F-Si(100)(2×1) with one Si-F bond on each dimer atom, one impact of a neutral 50 eV Ar atom, incident along the normal, on a line that passes 1.31 Å from Si 2.5 Å below the top and 0.63 Å from Si 3.9 Å below the top, slab at 0 K, depths below the host's highest atom, negative above it
functional: r2SCAN molecular dynamics
remark: one trajectory, not a mean
slab kinetic energy at 521 fs: 6.16 eV

clean W(100), one impact of a neutral 15 eV He atom, incident along the normal, on a line that passes 1.63 Å from W at the top and 1.06 Å from W 1.5 Å below the top, slab at 0 K, depths below the host's highest atom, negative above it
functional: r2SCAN molecular dynamics
remark: one trajectory, not a mean
slab kinetic energy at 16.3 fs: 0.10 eV
slab kinetic energy at 20 fs: 0.42 eV
slab kinetic energy at 23.6 fs: 0.70 eV
slab kinetic energy at 32.7 fs: 1.82 eV
slab kinetic energy at 69 fs: 3.15 eV
slab kinetic energy at 100.7 fs: 2.61 eV